Crystal; Space group; System; Functional; Remark; Result
PtGe2 (010); #58; 12.4 Å slab; DFT (PBEsol); -; "mean nearest-neighbour distance 2.479 angstrom; extent of the slab's atomic coordinates along the surface normal 10.71 angstrom; separation of the closest pair of atoms 2.445 angstrom"
ZnHgCdTe3 (11-20); #156; 4.5 Å slab; DFT (PBEsol); -; "mean nearest-neighbour distance 2.649 angstrom; extent of the slab's atomic coordinates along the surface normal 2.901 angstrom; separation of the closest pair of atoms 2.554 angstrom"
FeSi; -; (10-10) thin film, thickness of about 7 Å, with substitution of the outermost Si by Pb; DFT (PBE); -; "mean nearest-neighbour distance 2.395 angstrom; vertical distance between the top and bottom atoms 8.150 angstrom; substituent–host nearest-neighbor distance in the film 2.839 angstrom"
In2BAs3 (11-20); #156; 6.1 Å slab; DFT (PBE); -; "mean nearest-neighbour distance 2.324 angstrom; extent of the slab's atomic coordinates along the surface normal 5.044 angstrom; separation of the closest pair of atoms 1.760 angstrom"
Ta2O5 (001); #12; 13.8 Å slab; DFT-LDA; -; "mean nearest-neighbour distance 1.894 angstrom; extent of the slab's atomic coordinates along the surface normal 12.44 angstrom; separation of the closest pair of atoms 1.845 angstrom"
Ta2ZrC3 (100); #11; 16.6 Å slab; DFT (PBEsol); -; "mean nearest-neighbour distance 2.179 angstrom; extent of the slab's atomic coordinates along the surface normal 15.36 angstrom; separation of the closest pair of atoms 2.064 angstrom"
K2NiF4-type MnK2F4 (001); -; 19.7 Å slab; DFT (PBEsol); -; "mean nearest-neighbour distance 2.243 angstrom; extent of the slab's atomic coordinates along the surface normal 17.27 angstrom; separation of the closest pair of atoms 2.069 angstrom"
HgCdSSe (11-20); #156; 8.6 Å slab; DFT (PBE); -; "mean nearest-neighbour distance 2.555 angstrom; extent of the slab's atomic coordinates along the surface normal 7.017 angstrom; separation of the closest pair of atoms 2.495 angstrom"
rocksalt TaC (001); -; 6.7 Å slab; DFT (PBEsol); -; "mean nearest-neighbour distance 2.152 angstrom; extent of the slab's atomic coordinates along the surface normal 4.620 angstrom; separation of the closest pair of atoms 2.073 angstrom"
WMoSe3Te; P2/m; sheet, 2 layers; PBE+D3(BJ); -; "mean nearest-neighbour distance 2.562 angstrom; vertical distance between the top and bottom atoms 10.12 angstrom; average layer spacing d_avg 6.686 angstrom"
PbSiGe2 (11-20); #156; 8.5 Å slab; DFT (PBE); -; "mean nearest-neighbour distance 2.521 angstrom; extent of the slab's atomic coordinates along the surface normal 7.503 angstrom; separation of the closest pair of atoms 2.331 angstrom"
Al5Cu2Ag2Ni (010); #8; 6.1 Å slab; DFT (PBEsol); -; "mean nearest-neighbour distance 2.497 angstrom; extent of the slab's atomic coordinates along the surface normal 4.389 angstrom; separation of the closest pair of atoms 2.400 angstrom"
CuSe; #59; two-dimensional crystal, number of layers: 4; PBE+D3(BJ); -; "mean nearest-neighbour distance 2.411 angstrom; vertical distance between the top and bottom atoms 22.77 angstrom; average layer spacing d_avg 6.350 angstrom"
Zn3MgS2Se2 (11-20); #156; 10.0 Å slab; DFT (PBE); -; "mean nearest-neighbour distance 2.383 angstrom; extent of the slab's atomic coordinates along the surface normal 8.817 angstrom; separation of the closest pair of atoms 2.264 angstrom"
MgSiO3; C2/m; (001) surface, 22.1 Å film; DFT (PBEsol); -; "mean nearest-neighbour distance 1.701 angstrom; extent of the slab's atomic coordinates along the surface normal 20.97 angstrom; separation of the closest pair of atoms 1.589 angstrom"
InBiTe3; #12; two-dimensional crystal, thickness 1 layer; PBE+D3(BJ); -; "mean nearest-neighbour distance 2.986 angstrom; vertical distance between the top and bottom atoms 7.405 angstrom; lattice parameter along the a axis 4.296 angstrom; lattice constant b 7.425 angstrom"
MnP-type PdSi (001); #62; 9.1 Å slab; DFT (PBEsol); -; "mean nearest-neighbour distance 2.416 angstrom; extent of the slab's atomic coordinates along the surface normal 8.015 angstrom; separation of the closest pair of atoms 2.397 angstrom"
Ta2C; R-3m; (11-20) surface, 4.6 Å film; DFT (PBEsol); -; "mean nearest-neighbour distance 2.087 angstrom; extent of the slab's atomic coordinates along the surface normal 3.024 angstrom; separation of the closest pair of atoms 2.055 angstrom"
Ag; -; (0001) thin film, thickness of about 7 Å, with substitution of the outermost Ag by In; DFT (PBE); -; "mean nearest-neighbour distance 2.913 angstrom; vertical distance between the top and bottom atoms 5.318 angstrom; substituent–host nearest-neighbor distance in the film 3.146 angstrom"
Ta2AsP (010); #44; 8.5 Å slab; DFT (PBEsol); -; "mean nearest-neighbour distance 2.515 angstrom; extent of the slab's atomic coordinates along the surface normal 7.071 angstrom; separation of the closest pair of atoms 2.446 angstrom"
fcc La (001); #225; 15.4 Å slab; r2SCAN meta-GGA; -; "mean nearest-neighbour distance 3.603 angstrom; extent of the slab's atomic coordinates along the surface normal 12.62 angstrom; separation of the closest pair of atoms 3.590 angstrom"
Ni2GeSi (010); #26; 16.8 Å slab; DFT-LDA; -; "mean nearest-neighbour distance 2.264 angstrom; extent of the slab's atomic coordinates along the surface normal 15.28 angstrom; separation of the closest pair of atoms 2.195 angstrom"
NiCo4Fe5 (110); #123; 7.9 Å slab; DFT (PBEsol); -; "mean nearest-neighbour distance 2.379 angstrom; extent of the slab's atomic coordinates along the surface normal 6.186 angstrom; separation of the closest pair of atoms 2.332 angstrom"
WSSe; P-3m1; sheet, 2 layers; PBE+D3(BJ); -; "mean nearest-neighbour distance 2.454 angstrom; vertical distance between the top and bottom atoms 9.580 angstrom; average layer spacing d_avg 6.375 angstrom"
FeSe; #129; two-dimensional crystal, number of layers: 3; rev-vdW-DF2; doubtful; "mean nearest-neighbour distance 2.299 angstrom; vertical distance between the top and bottom atoms 13.82 angstrom; average layer spacing d_avg 5.502 angstrom"
Al3P2As (010); #44; 11.8 Å slab; DFT (PBE); -; "mean nearest-neighbour distance 2.378 angstrom; extent of the slab's atomic coordinates along the surface normal 10.25 angstrom; separation of the closest pair of atoms 2.345 angstrom"
Y3Si2I (11-20); #164; 6.2 Å slab; DFT (PBEsol); -; "mean nearest-neighbour distance 2.839 angstrom; extent of the slab's atomic coordinates along the surface normal 4.422 angstrom; separation of the closest pair of atoms 2.694 angstrom"
Si5C (100); #44; 3.5 Å slab; DFT (PBEsol); -; "mean nearest-neighbour distance 1.961 angstrom; extent of the slab's atomic coordinates along the surface normal 2.690 angstrom; separation of the closest pair of atoms 1.794 angstrom"
WNbGe2Si2 (100); #12; 8.1 Å slab; r2SCAN meta-GGA; -; "mean nearest-neighbour distance 2.577 angstrom; extent of the slab's atomic coordinates along the surface normal 6.768 angstrom; separation of the closest pair of atoms 2.506 angstrom"
NiKS2 (001); #15; 7.6 Å slab; DFT (PBE); -; "mean nearest-neighbour distance 2.363 angstrom; extent of the slab's atomic coordinates along the surface normal 6.742 angstrom; separation of the closest pair of atoms 2.054 angstrom"
Ga5PAs4; R3m; (11-20) surface, 8.1 Å film; DFT (PBE); -; "mean nearest-neighbour distance 2.437 angstrom; extent of the slab's atomic coordinates along the surface normal 6.666 angstrom; separation of the closest pair of atoms 2.349 angstrom"
SrSi2; R-3m; (11-20) surface, 9.7 Å film; DFT (PBEsol); -; "mean nearest-neighbour distance 2.607 angstrom; extent of the slab's atomic coordinates along the surface normal 8.162 angstrom; separation of the closest pair of atoms 2.295 angstrom"